Calculations on orthorhombic NdNiSi₂ (space group Cmcm) with r²SCAN yield a 5d orbital population per Nd atom (occupied states) of 2.4, a centroid of the occupied Nd 5d PDOS (E_F = 0) of -2.75 eV, a 3d orbital population per Ni atom (occupied states) of 8.9, a centroid of the occupied Ni 3d PDOS (E_F = 0) of -2.49 eV, a 3p orbital population per Si atom (occupied states) of 2.9 and a centroid of the occupied Si 3p PDOS (E_F = 0) of -3.42 eV.
With r²SCAN, we obtain for tetragonal Mn₃Co (space group P4/mmm) an ω_p of 3.67 eV, a √⟨v_F²⟩ of 3.18 ×10⁵ m/s, an electrical resistivity times electron MFP of 12.4 ×10⁻¹⁶ Ω m², a minimum plasma energy ħω_p of 3.55 eV, a maximum plasma energy ħω_p of 3.73 eV and a ρλ along the most favorable axis of 12.3 ×10⁻¹⁶ Ω m².
With r²SCAN, we obtain for orthorhombic BaAu₅Ge₂ (space group Immm) a ρλ figure of merit along the worst transport axis of 24.6 ×10⁻¹⁶ Ω m².
With r²SCAN, we obtain for Zr6RuSe2 (space group P-62m) a ρλ figure of merit along the worst transport axis of 34.0 ×10⁻¹⁶ Ω m².
With r²SCAN, we obtain for Ca2Au3Ge2 (space group C2/m) a CIELAB lightness of 80, an a* value of -1, a CIELAB yellow-blue coordinate b* of 4 and a metric chroma C*_ab of 4.
With r2SCAN+rVV10, we obtain for monoclinic CsHg₂Cl₅ (space group P2₁/m) a Hg–Cl nearest-neighbor distance of 2.33 angstrom and a Cs–Cl nearest-neighbor distance of 3.50 angstrom.
With r2SCAN+rVV10 shifted to the HSE06 gap, we obtain for tetragonal Na₄HgI₄ (space group I4/m) a refractive index extrapolated to infinite wavelength of 1.86, an optical dielectric constant of 3.45, a n(589 nm) of 1.92, a long-wavelength refractive-index anisotropy of 0.013, a birefringence at a wavelength of 589 nm of 0.019 and an Abbe number V_d of 20.
Calculations on monoclinic AgGa₅Te₈ (space group C2) with r2SCAN+rVV10 yield a B_0 of 36 GPa.